r2SCAN gives Zr3PbN (Cmcm) a volume per atom of 18.9 Å³/atom. r2SCAN predicts that Dy2Nb3Si4 (P21/c) has an incompressibility of 148 GPa. r2SCAN predicts that Zr2NbC3 (Pnma, orthorhombic) has a ΔHf of -0.89 eV per atom. r2SCAN predicts that the (110) surface of La4Ni3O10 (I4/mmm) has a WF of 5.06 eV.